NH2/NH-terminated amorphous Si3N4 (4.3 NH2/nm², 4.3 NH/nm²), reaction N-H* + HfCp2Me2 → N-Hf(C5H5)2Me* + CH4 (HfCp2Me2 = bis(cyclopentadienyl)dimethylhafnium) at a full inhibitor layer of acetylacetone (enol) (bound by Hacac + NH2* → C5H7O2* + NH3; 3.4 per nm²), less one molecule per cell,, 1.16 nm² supercell, gas pressure 10 Pa by transition-state theory on rev-vdW-DF2//r2SCAN+rVV10 (remark: not checked against measurements; its edge-sharing tetrahedra may be unusually reactive; one patch of a glass that a learned potential made; the slab has a lower form; with estimated vibrations) -> lg(r_net / s⁻¹) per site, competing pathways excluded, T = 150 °C -28.4, lg(r_net / s⁻¹) per site, competing pathways excluded, T = 250 °C -23.6, lg(r_net / s⁻¹) per site, competing pathways excluded, T = 350 °C -20.2
c-[CCCCCH(O)CH]* → CCHCH(O)CCC* on Mo(110) by optB88-vdW//rev-vdW-DF2 (remark: the same calculation in rev-vdW-DF2 missed its lab check) -> reaction barrier measured from the adsorbed reactant 0.45 eV
clean W(110), reaction MoO2Cl2 → MoOCl2* + O* at a full inhibitor layer of butanethiol (bound by BuSH → C4H9* + S* + ½ H2; 2.7 per nm²), slab cell with a surface area of 1.48 nm² by r2SCAN+rVV10 (remark: not checked against measurements; from a constrained structure, not a true saddle; the inhibitors move aside, over an unknown barrier) -> saddle-point energy relative to the isolated reactants -3.30 eV, TS energy on the inhibited surface relative to that on the uninhibited surface, each at its best site 1.72 eV
(2,4-dimethylpentadienyl)(ethylcyclopentadienyl)ruthenium adsorbed on amorphous Al2O3 with 7.2 OH per nm², non-dissociative adsorption, θ = 0.90 nm⁻² by HSE06-D3//r2SCAN+rVV10 (remark: not checked against measurements; one small patch, and a learned potential made the glass; the surface is metastable, as it has a lower form) -> adsorbate binding energy E_b (more negative = stronger binding) -1.41 eV